DFT results

[harmonic transition-state theory on r²SCAN+rVV10//rev-vdW-DF2] the reaction CH3CH2I* → CH3CHI* + H* on Rh(111) precovered with 1.9 (MeCp) per nm², 1.57 nm² cell (remark: the same calculation in rev-vdW-DF2 missed its lab check on clean surfaces' barriers; any barrier to entering the layer is left out; only an estimate, as no saddle converged; the slab's lower magnetic state isn't used; further bonds break past the saddle): log10 of the reactive uptake coefficient at 300 °C, excluding site blocking by the layer = 0.0
[harmonic transition-state theory on RPBE//rev-vdW-DF2] HCHO* → HCO* + H* on Ru(0001) precovered with 9.8 CO/nm², 1.02 nm² cell (remark: any barrier to entering the layer is left out): log10 of the reactive uptake coefficient at 300 °C, excluding site blocking by the layer = -8.2
[harmonic transition-state theory on rev-vdW-DF2] reaction HI* → H* + I* on Mo(110) precovered with 1.7 PhEt per nm², 1.75 nm² cell, PhEt: ethylbenzene (remark: this method missed its lab check on clean surfaces' barriers; the search may have missed a lower arrangement of the layer; any barrier to entering the layer is left out; the saddle is mainly another motion than the bond's breaking): log10 of the reactive uptake coefficient at 300 °C, excluding site blocking by the layer = 0.0